Calculated properties

amorphous SiO2 surface with a Si-CH3 density of 4.1 nm⁻², MoOCl4 adsorbed, A = 1.45 nm² per cell by rev-vdW-DF2//r2SCAN+rVV10 (remark: not checked against measurements; one patch of a glass that a learned potential made; the slab may have a lower form) → non-dissociative adsorption energy (negative if bound) -0.51 eV